DFT results

DFT (r2SCAN) gives an O atom (bonded to 1 In and 3 Zn; 3.98 Å from the defect) at an O vacancy holding two H (charge +2; as one H on metal and a hydroxyl; the missing O was bonded to 2 Ga and 1 Zn; nearest metals Ga at 1.8 Å, Ga at 1.9 Å, Zn at 2.6 Å, Zn at 3.2 Å and Ga at 3.4 Å) in amorphous In-Ga-Zn oxide (In:Ga:Zn = 1:3:6) (remark: not checked against measurements; a learned potential made the glass; without the cell's charged background, about 0.2 eV higher per unit of positive charge; with the core hole its sign may differ) an initial-state ΔBE(O 1s) vs. the O mean in the defect-free film of -0.09 eV and an initial-state O 1s core-level shift (CLS) from the same atom's binding energy in the pristine structure of 0.23 eV.

DFT (r2SCAN) predicts that an O atom (bonded to 2 In and 1 Ga; 3.12 Å from the defect) at an O vacancy holding one H (charge -1; as H on metal; the missing O was bonded to 2 In and 1 Ga; nearest metals Zn at 1.6 Å, Ga at 1.7 Å, In at 2.3 Å, In at 2.5 Å and In at 3.7 Å) in amorphous In-Ga-Zn oxide (In:Ga:Zn = 1:2:1) (remark: not checked against measurements; a learned potential made the glass; metals trap two of the electrons, and in HSE06 such forms are almost never as stable as charge +1; without the cell's charged background, about 0.2 eV higher per unit of positive charge; with the core hole its sign may differ) has an initial-state ΔBE(O 1s) vs. the O mean in the defect-free film of -0.16 eV and an initial-state O 1s core-level shift (CLS) from the same atom's binding energy in the pristine structure of 0.03 eV.